{"formula": "CaPtGaAl2", "sg": "I4mm, no. 107", "xc": "r2SCAN", "near-Fermi-level density of states (DOS, window half-width ≈ 0.2 eV) [states/eV per atom]": 0.376, "ħω_p (directional average) [eV]": 5.842, "ω_p (basal plane) [eV]": 5.724, "free-carrier plasma energy in the c direction [eV]": 6.071, "mean ρ_0 × λ over crystal directions [10⁻¹⁶ Ω m²]": 12.01, "basal-plane ρλ [10⁻¹⁶ Ω m²]": 11.87}
{"formula": "ordered Mg0.5Hg0.5S", "sg": "R-3m, no. 166", "case": "ε_biax = +0.5% in the (0001) plane", "xc": "r2SCAN", "a-axis lattice constant [Å]": 3.962, "c lattice constant [Å]": 21.48, "calculated density [g/cm³]": 4.930, "average nearest-neighbour interatomic distance [Å]": 2.389, "shortest Mg–neighbor distance in the first coordination shell [Å]": 2.614, "longest Mg–neighbour distance in the first coordination sphere [Å]": 2.614}
{"formula": "Zr3Cu", "sg": "P4/mmm, no. 123", "xc": "r2SCAN", "E_f [eV/atom]": -0.1}
{"formula": "PtS2", "sg": "P6_3mc, no. 186", "case": "ε_biax = -0.8% in the (0001) plane", "xc": "r2SCAN+D3(BJ)", "a-axis lattice constant [Å]": 3.509, "c lattice constant [Å]": 10.71, "calculated density [g/cm³]": 7.540, "average nearest-neighbour interatomic distance [Å]": 2.379, "shortest S–neighbor distance in the first coordination shell [Å]": 2.378, "longest S–neighbour distance in the first coordination sphere [Å]": 2.381, "measured": "unstrained PtS2 (P-3m1): density = 7.66 g/cm³ (298 K)"}